Task: estimate the r2SCAN+SOC result for Ca2Rh2Ag [C2/m].
Answer: electronic DOS in a window of about ±0.4 eV centered on the Fermi energy 0.652 states/eV per atom

Q: What does vdW-DF2 give for WNbTe4 [Amm2]?
A: The electronic DOS in a window of about ±0.4 eV centered on the Fermi energy is 0.504 states/eV per atom.